Computed values

V3Re4Al (001) surface (I4/mmm, no. 139) / r2SCAN / surface formation energy: 3.23 J/m^2
Rb2HgI2Cl2 (001) surface (P21/m, no. 11) / r2SCAN+rVV10 / surface formation energy: 0.23 J/m^2
iron monoaluminide (110) surface (P4/mmm, no. 123) / r2SCAN / surface formation energy: 1.90 J/m^2
SrY2Ga2O7 (001) surface (I4/mmm, no. 139) / r2SCAN+rVV10 / surface formation energy: 1.46 J/m^2
TiW4 (I4/mmm), (001) surface / r2SCAN / surface formation energy: 3.19 J/m^2
BeGa2SiN4 (110) surface (I-4, no. 82) / r2SCAN / surface formation energy: 3.36 J/m^2
Sc5Pt2In4 (Pbam), (401) surface / r2SCAN / surface formation energy: 1.29 J/m^2
IrOsSbTeSeS (100) surface (Pc, no. 7) / r2SCAN+rVV10 / surface formation energy: 1.34 J/m^2
PaVO5 (100) surface (Pbcm, no. 57) / r2SCAN / surface formation energy: 0.83 J/m^2
molybdenum(VI) sulfide (011) surface (Ama2, no. 40) / r2SCAN+rVV10 / surface formation energy: 0.13 J/m^2
Al2V3O8 (100) surface (P43212, no. 96) / r2SCAN / surface formation energy: 1.23 J/m^2
LaCeLuPN5 (101) surface (Fmmm, no. 69) / r2SCAN / surface formation energy: 1.54 J/m^2
Y3MgNi2Bi4 (01-15) surface (R3m, no. 160), spin polarization neglected / r2SCAN+rVV10 / surface formation energy: 1.02 J/m^2
Ti2GeSi3 (Amm2), (113) surface / r2SCAN / surface formation energy: 1.44 J/m^2
LaPd3S4 (110) surface (Pm-3n, no. 223) / LDA / surface formation energy: 1.04 J/m^2
NaBaHfSbO6 (001) surface (P42/mmc, no. 131) / r2SCAN (remark: may be polar) / surface formation energy: 1.36 J/m^2